Calculated properties

HSE12s gives the Ba2SiO4(010) surface (P2_1/m, #11) (11.4 Å film) a computed smallest direct gap of 4.997 eV. rVV10 predicts that V_{S}^0 in ordered PdTeSe0.5S0.5 (P2_1, #4) (24-atom cell, from the pure elements) has a defect formation energy of 1.6 eV.